Within r2SCAN shifted to the HSE06 gap, Cu2MnSnSe3S (Cm) is found to have an index of refraction at 589 nm along a principal axis tilted 21° from a of 3.01, a principal refractive index at 589 nm (10° from b) of 3.09 and a refractive index (589 nm, 54° from c) of 3.46.
SnSiS3 (P21/c) was studied in r2SCAN+rVV10 shifted to the HSE06 gap, where its index of refraction at 589 nm along a principal axis tilted 41° from a equals 2.64, its refractive index (589 nm, 25° from c) equals 2.79 and its refractive index at 589 nm for light polarized along b equals 2.92.
Within r2SCAN shifted to the HSE06 gap, barium praseodymium copper oxide (BaPr2CuO5) (P4/mbm) is found to have an ordinary-ray index of refraction at a wavelength of 589 nm of 2.14 and a real part of the refractive index for E ∥ c at 589 nm of 2.17.
cesium strontium protactinium sulfide (Cs3Sr2PaS6) (C2/m) was studied in r2SCAN+rVV10 shifted to the HSE06 gap, where its refractive index at 589 nm normal to the ab plane equals 2.13, its refractive index at 589 nm for light polarized along b equals 2.15 and its refractive index for 589 nm light polarised parallel to the a-axis equals 2.15.
Within r2SCAN+rVV10 shifted to the HSE06 gap, NaAg2SbCl8 (P-1) is found to have an index of refraction at 589 nm along a principal axis tilted 46° from a of 1.70, a refractive index (589 nm, 19° from c) of 2.34 and a principal refractive index at 589 nm (42° from b) of 2.75.
Ca2CdBr6 (C2/m) was studied in r2SCAN+rVV10 shifted to the HSE06 gap, where its index of refraction at 589 nm along a principal axis tilted 29° from a equals 1.86, its refractive index (589 nm, 41° from c) equals 1.90 and its refractive index at 589 nm for light polarized along b equals 1.90.
BaTeO4 (P21/c) was studied in r2SCAN shifted to the HSE06 gap, where its index of refraction at 589 nm along a principal axis tilted 20° from a equals 1.80, its refractive index at 589 nm for light polarized along b equals 1.81 and its refractive index (589 nm, 41° from c) equals 1.83.
rubidium strontium manganese chloride (RbSrMnCl5) (C2/c) was studied in r2SCAN+U+rVV10 shifted to the HSE06 gap, where its 589 nm index of refraction with vibration direction approximately normal to (100) equals 1.61, its refractive index (589 nm, 7° from c) equals 1.63 and its refractive index at 589 nm for light polarized along b equals 1.63.
strontium indium selenide (Sr5InSe6) (C2/m) was studied in r2SCAN+rVV10 shifted to the HSE06 gap, where its refractive index (589 nm, 44° from c) equals 2.71, its index of refraction at 589 nm along a principal axis tilted 25° from a equals 2.78 and its refractive index at 589 nm for light polarized along b equals 2.80.
Within r2SCAN shifted to the HSE06 gap, calcium cerium nitride (CaCeN2) (I41/amd) is found to have an ordinary-ray index of refraction at a wavelength of 589 nm of 3.19 and a real part of the refractive index for E ∥ c at 589 nm of 3.30.
Tl2Ca(CO3)2 (R-3m) was studied in r2SCAN+rVV10 shifted to the HSE06 gap, where its ordinary-ray index of refraction at a wavelength of 589 nm equals 2.06 and its real part of the refractive index for E ∥ c at 589 nm equals 1.84.
Within r2SCAN+rVV10 shifted to the HSE06 gap, Ra2HgO2I2 (C2/m) is found to have a refractive index at 589 nm for light polarized along b of 2.06, a refractive index (589 nm, 48° from c) of 2.07 and an index of refraction at 589 nm along a principal axis tilted 14° from a of 2.14.
CsAtO3 (R3m) was studied in r2SCAN shifted to the HSE06 gap, where its ordinary-ray index of refraction at a wavelength of 589 nm equals 2.26 and its real part of the refractive index for E ∥ c at 589 nm equals 2.05.
Within r2SCAN+rVV10 shifted to the HSE06 gap, CsTbGeBr6 (P312) is found to have an ordinary-ray index of refraction at a wavelength of 589 nm of 1.96 and a real part of the refractive index for E ∥ c at 589 nm of 1.91.
Within r2SCAN shifted to the HSE06 gap, magnesium scandium chromium sulfide (Mg2Sc3CrS8) (R-3m) is found to have an ordinary-ray index of refraction at a wavelength of 589 nm of 2.61 and a real part of the refractive index for E ∥ c at 589 nm of 2.63.
KGdSiSe4 (P21) was studied in r2SCAN+rVV10 shifted to the HSE06 gap, where its index of refraction at 589 nm almost perpendicular to the ab-plane equals 2.35, its refractive index at 589 nm for light polarized along b equals 2.44 and its index of refraction at 589 nm along a principal axis tilted 3° from a equals 2.49.